Computed values

formula; space group; theory; density of states within about 0.4 eV of the Fermi level [states/eV per atom]; spin polarisation near the Fermi level [%]; highest zone-centre vibration of the computed cell [cm⁻¹]; largest spin moment on one atom [μB]
tetragonal FeRh2Pb; #139; PBEsol; 0.876; -59.57; 211.6; 3.136